PET-OMat-S (machine-learned potential) predicts that YScN2 (space group P4/mmm, #123) has a formation energy of -1.80 eV atom⁻¹.
PET-OMat-S+D3(BJ) (machine-learned potential) predicts that a neutral S vacancy (next to 1 Cd, 1 Mg and 2 Zn) in MgCd2ZnS4 (space group Pm) (under -1.2% of biaxial strain in the (001) plane ({10-10} on the underlying hexagonal axes), 32-atom cell, from the pure elements) has a formation enthalpy of 3.34 eV.
PBEsol+U gives a neutral copper interstitial defect in alpha-Mn2O3 (space group Ia-3, #206) (40-site supercell) a M_tot per cell of 65 μB and a maximum atom-resolved spin moment of 4.017 μB.
PET-MAD-S 1.6 (machine-learned potential) gives Mg substituting for Al in Ga2AlN2As (space group P3m1) (1 in 4) a substitution energy of -0.11 eV.
r2SCAN gives ZrNbF6 (space group Fm-3m) (remark: doubtful) a near-Fermi-level density of states (DOS, window half-width ≈ 0.4 eV) of 0.845 states/eV per atom.
r2SCAN gives the (100) surface of TiNbGeSi3 (space group C2) (4.2 Å film) an average distance from each atom to its closest neighbor of 2.562 angstrom, a film thickness (nucleus to nucleus) of 2.931 angstrom and a shortest interatomic distance d_min of 2.549 angstrom.
r²SCAN0 predicts that InP has a computed E_g of 2.66 eV. Experiment gives it a band gap of 1.42 eV (zincblende, 0 K).
AM05 gives the (11-20) surface of Cd2Hg2SeTe3 (space group P3m1) (9.1 Å film) an ionization potential of 5.31 eV.
AM05 predicts that a neutral missing cesium atom in CsO2 (space group I4/mmm, #139) (24-atom simulation cell, -2% equibiaxial strain parallel to (001)) has a near-Fermi-level density of states (DOS, window half-width ≈ 0.4 eV) of 1.473 states/eV per atom.
PET-MAD-S 1.6 (machine-learned potential) gives Hf2Zr3N5 (space group R-3m) a VRH shear modulus G of 131.7 GPa, a Hill Young's modulus E_H of 327.3 GPa, an elastic constant C11 of 377.3 GPa, an elastic constant C12 of 111.1 GPa, an elastic constant C13 of 147.6 GPa and an elastic constant C33 of 339.5 GPa.
PBE predicts that Ga4SbP3 (space group P-43m) has a mixing enthalpy with respect to F-43m GaP and F-43m GaSb of 62.49 meV per atom.
rev-vdW-DF2 gives Se substituting for S (next to 3 Mo) in TiMoS4 (space group P-6m2) (1 in 16) (remark: doubtful: it includes the strain energy of another functional's geometry) a substitution energy of 0.53 eV.
HSE06@PBE predicts that Na2MgCl4(100) surface (space group Pbam, #55) (6.9-Å-thick slab) has a computed E_g of 5.31 eV.
PBE predicts that Ag substituting for Ni (site 2 of 3) in Ru2Fe2PdNi3 (space group P4mm) (16.7% Ag) has a near-Fermi-level density of states (DOS, window half-width ≈ 0.4 eV) of 1.248 states/eV per atom, an electron spin polarization in an energy window around E_F of -22.06 %, a M_tot per cell of 15.32 μB and a maximum atom-resolved spin moment of 2.887 μB.
PBE gives platinum substituting for cobalt in SrCo2As2 (space group I4/mmm, #139) (1/10 substitution) a near-Fermi-level density of states (DOS, window half-width ≈ 0.4 eV) of 0.704 states/eV per atom, an electron spin polarization in an energy window around E_F of 11.45 %, a M_tot per cell of 5.651 μB and a maximum atom-resolved spin moment of 0.654 μB.
HSE06@PBE gives K4BePAs (space group R3m) a computed largest gap near E_F of 1.625 eV and a computed energy gap between occupied and unoccupied states of 1.625 eV.
SCAN gives Al2TaNbO8 (space group Cm, #8) a directionally averaged hole effective mass (harmonic mean) of 2.788 m0.
PBEsol predicts that Sr2ZrTiO6 (space group I4/m, #87) has an average electronic part of the relative permittivity of 5.389, a directionally averaged long-wavelength refractive index of 2.321 and an optical birefringence (extraordinary minus ordinary) of 0.019.
optB88-vdW predicts that a 2D sheet of GeSb2Te4 (remark: doubtful) has an EA of 4.12 eV.
PBEsol gives a neutral copper interstitial defect in ordered Hf0.5Ti0.5O2 (space group Pmc21, #26) (24 atoms per supercell, pure elements as reference) a formation enthalpy of 2.30 eV.
PBEsol predicts that Si(111) surface (15.8 Å film with H-terminated surfaces) has a computed min. direct gap of 1.606 eV. Experiment gives bulk Si (Fd-3m) a smallest direct gap of 3.4 eV (298 K, at Γ).
LDA predicts that In2GaTe3(100) surface (space group Immm, #71) (6.5-Å-thick slab) has a surface energy σ of 0.53 J/m².
LDA predicts that RhPt(101) surface (space group P4/mmm, #123) (15.8-Å-thick slab) (remark: doubtful: it includes the strain energy of another functional's geometry) has a surface energy σ of 2.34 J/m².
PBEsol predicts that Co3NiAl4 (space group Im-3m, #229) has a D_calc of 6.256 g/cm3, an average distance from each atom to its closest neighbor of 2.455 angstrom, an a-axis lattice constant of 5.670 angstrom, a mean Co–neighbor distance (8 nearest neighbors) of 2.455 angstrom and a mean Ni–neighbor distance (8 nearest neighbors) of 2.455 angstrom.